Calculated properties

| Crystal | Space group | System | Theory | Minimum optical phonon frequency ω_min at the Γ point (imaginary modes negative) [1/cm] |
|---|---|---|---|---|
| MgGeN2 | R3m | +1% biaxial strain in the (0001) plane | GGA-PBE | 156.9 |
| 3R-molybdenum(IV) sulfide | R3m | - | rev-vdW-DF2 | 281.2 |
| lithia (Li2O) | Pn-3m | - | PBEsol+SOC | -82.14 |
| beta-cuprous chloride | - | -0.8% axial strain in the [1-100] direction | GGA-PBE | 35.52 |